Simulation summary

Compound	Symmetry	System	Functional	Result
In5PSb4	#160	+3% biaxial strain in the (0001) plane	BEEF-vdW	density of states within about 0.2 eV of the Fermi level 0.087 states/eV per atom; energy relative to the unstrained cell 14.20 meV/atom; mean in-plane stress, positive in tension 2.047 GPa
GeSc2STe3	#160	+1% biaxial strain in the (0001) plane, other dimensions held	OFR2	density of states within about 0.2 eV of the Fermi level 0.262 states/eV per atom
TiNb2Ru2N5	#156	-	r2SCAN+SOC	density of states within about 0.2 eV of the Fermi level 0.592 states/eV per atom
HfNb3Ga2N2	P3m1	-	r2SCAN+rVV10	density of states within about 0.2 eV of the Fermi level 0.492 states/eV per atom
WZr3C4	Amm2	-	GGA-PBEsol	density of states within about 0.2 eV of the Fermi level 0.456 states/eV per atom; shear modulus (Hill average) 53.45 GPa; Young's modulus (Hill average) 145.9 GPa; Poisson's ratio (Hill average) 0.365; longitudinal speed of sound in a polycrystal 6.009 km/s; transverse speed of sound in a polycrystal 2.774 km/s
IrCu2Al	#10	-	LDA (VWN)	density of states within about 0.2 eV of the Fermi level 0.366 states/eV per atom; mean Fermi velocity 6.086 10⁵ m/s
Ni2CoIn3	Cmmm	on the lattice of Ni2AuIn3	optB88-vdW	density of states within about 0.2 eV of the Fermi level 1.060 states/eV per atom; spin polarisation near the Fermi level -40.29 %; largest spin moment on one atom 0.663 μB
Mn6N	#162	+0.8% biaxial strain in the (0001) plane	GGA-PBEsol	density of states within about 0.2 eV of the Fermi level 1.065 states/eV per atom; energy relative to the unstrained cell 2.125 meV/atom; mean in-plane stress, positive in tension 4.238 GPa
Y4AsTe3	Cmmm	-	BEEF-vdW	density of states within about 0.2 eV of the Fermi level 0.448 states/eV per atom
Zr2Ru3Si	#166	-	PBEsol+SOC	density of states within about 0.2 eV of the Fermi level 0.984 states/eV per atom
Sn3SiGe4	#8	+1.5% uniaxial strain along [001]	HSE06	density of states within about 0.2 eV of the Fermi level 0.033 states/eV per atom; energy relative to the unstrained cell 1.627 meV/atom; uniaxial stress, positive in tension 1.287 GPa
Zn3InSnSe2	#166	-	r²SCAN	density of states within about 0.2 eV of the Fermi level 0.169 states/eV per atom